According to LAK on r²SCAN geometries, a Zn atom (bonded to 5 O; 3.97 Å from the defect) at an O vacancy holding two H (charge +2; as one H on metal and a hydroxyl; the missing O was bonded to 1 Ga and 3 Zn; nearest metals Ga at 1.7 Å, Zn at 2.0 Å, Zn at 2.1 Å, Zn at 2.4 Å and Ga at 3.3 Å) in amorphous mixed oxide of indium, gallium and zinc in the atomic proportions 1:3:6 (remark: such values missed their lab check; a learned potential made the glass; includes a lasting rearrangement of the glass) has an electric quadrupole interaction constant C_Q(⁶⁷Zn) of 29.3 MHz.
According to B2GP-PLYP-D3(BJ)//ωB97X-D3(BJ), the gas-phase dissociative electron attachment e⁻ + GeH3Me → GeH3 + CH3⁻ (remark: not checked against measurements) has a 0 K thermochemical limit for the reaction of 3.33 eV.
According to HSE06, a F substitutional on C (FC) in 3C-silicon carbide (#216) (3C polytype, charge +2, spin 1/2, about C3v symmetry, nucleus: Si with 3 C at 1.81 to 1.82 Å, with the most spin, mean of 3 alike) (remark: probably depends on the cell's size; the isotropic part lacks core polarization) has an isotropic hyperfine constant a(²⁹Si) of -26.1 MHz and an anisotropic ²⁹Si hyperfine constant b (A∥ = a + 2b) of -13.9 MHz.
According to LDA, Mg and Zr co-doped wurtzite AlN (25% and 25% of cation sites, respectively) (unstressed, one Al₂₄Mg₁₂Zr₁₂N₄₈ SQS, uniform polarity inversion across the flat-layer hexagonal state) (remark: the same calculation in r2SCAN+rVV10 missed its lab check; real films switch at far lower fields) has an intrinsic coercive field for forward switching, from the steepest slope of the energy path of 4.3 MV/cm and an intrinsic switching field from the maximum slope of the energy path, backward of 5.0 MV/cm.
According to HSE06 on r²SCAN geometries, an O atom (bonded to 1 In, 2 Ga and 1 Zn; 3.23 Å from the defect) at an O vacancy holding one H (charge +1; as H on metal; the missing O was bonded to 1 In, 1 Ga and 2 Zn; nearest metals Ga at 2.0 Å, Zn at 2.2 Å, Zn at 2.4 Å, In at 3.0 Å and Ga at 3.1 Å) in InGaZnO₄ in the amorphous state (remark: such values missed their lab check; a learned potential made the glass) has a ¹⁷O quadrupolar coupling constant C_Q of -2.74 MHz.
According to transition-state theory on HSE06-D3(BJ)//r²SCAN+rVV10, the reaction N-H* + HfCl4 → N-HfCl3* + HCl at a full inhibitor layer of 1,2,4-triazole (bound by triazole + NH2* → C2H2N3* + NH3; 3.4 per nm²), less one molecule per cell, on non-crystalline Si₃N₄ with 4.3 surface NH₂ and 4.3 surface NH per square nanometer (1.16 nm² periodic slab, gas held at 10 Pa) (remark: not checked against measurements; an unconfirmed saddle; its edge-sharing tetrahedra may be unusually reactive; one patch of a glass that a learned potential made; the slab has a lower form; with estimated vibrations) has a log k (base 10, k in s⁻¹) for the surface reaction from the adsorbed state at 250 °C of -7.9.
According to r²SCAN+rVV10, a bilayer of WSSe (S-W-Se from the bottom) on MoSe2 sliding from AbA BcB to AbA CaC stacking (site order bottom to top, uppercase = anion, coherently strained layers) (remark: not checked against measurements) has an interlayer binding energy (in AbA BcB stacking) of 21.64 meV/Å², a sliding barrier (out of AbA BcB stacking) of 17.30 meV per unit cell, a sliding barrier per area (out of AbA BcB stacking) of 1.872 meV/Å², an activation energy for sliding away from AbA CaC stacking of 12.90 meV per unit cell and a peak interlayer shear stress (out of AbA BcB stacking) of 485 MPa.
At the r²SCAN on r²SCAN+rVV10 geometries level, a C atom (bonded to H and 2 C; C-C 1.37 to 1.41 Å) of intact adsorbed pyrrole on amorphous SiO₂ after drying, with 1.4 free OH/nm² and exposed, strained Si centers (coverage = 0.69/nm2) (remark: one small patch, and a learned potential made the glass; the surface is metastable, as it has a lower form) shows a ground-state Bader charge of C of 0.10 e, a Bader charge of C with the core hole (hole charge included) of -1.22 e and an adsorbate's uptake of Bader electrons in response to core ionisation (overstates the charge transfer) of 0.14.
According to r²SCAN molecular dynamics, a recoiling N atom in AlN (P63mc) (wurtzite structure, bonded to 4 Al, 192-atom cell at 0 K, kicked along [0.45 -1 0.55 0.56], 32° from pointing at a bonded neighbour, on a line that passes 1.0 Å from the Al atom 1.6 Å ahead, one trajectory after a recoil of 22.6 eV) has a number of Al lattice sites left unoccupied of 0.00, a number of N lattice sites left unoccupied of 1, a number of displaced atoms remaining (interstitial, off-site or antisite) of 2, a number of replacement atoms (excluding antisites) of 0.00 and a final PKA displacement of 3.7 Å.
According to rev-vdW-DF2, TaF₄ adspecies on the Si termination of TaSi₂(10-12) has a shortest bond from adsorbate Ta to surface Ta of 2.76 Å, a nearest surface Si distance from adsorbate Ta of 2.89 Å, a nearest surface Si distance from adsorbate F of 1.75 Å and a d_max(Ta-F) within the adsorbate of 2.26 Å.
At the r²SCAN+rVV10 on rev-vdW-DF2 geometries level, an ordered monolayer of the alkene C13H26 (Si-H* + R-CH=CH2 → Si-CH2CH2R*, R = undecyl) on Si(111), with one H on each top Si atom (3.91 molecules per nm², 2 per cell) (remark: not checked against measurements) shows a grafting energy per molecule from the vapour onto the ungrafted surface (favourable when negative) of -2.35 eV.
At the RPBE//rev-vdW-DF2 level, PO* → O* + P* on Al/Ir-terminated IrAl(110) (remark: not checked against measurements) shows an energy change of the surface reaction, each species adsorbed on its own of 0.11 eV.